ZrRuPtIn (I-4m2) by r2SCAN meta-GGA → Fermi-level DOS including spin-orbit effects 0.26 per eV per atom
Mg3Rh2PtIn3 (P-62m) by r2SCAN meta-GGA → Fermi-level DOS including spin-orbit effects 0.41 per eV per atom